Task: estimate the TPSS result for PbB2O3F2 (space group P31m) (remark: doubtful: it includes the strain energy of another functional's geometry).
Answer: formation enthalpy -2.41 eV atom⁻¹

Q: What does PBEsol+D3 give for CdKFBrCl (space group Pm) (remark: doubtful: it includes the strain energy of another functional's geometry)?
A: The formation enthalpy is -1.90 eV atom⁻¹.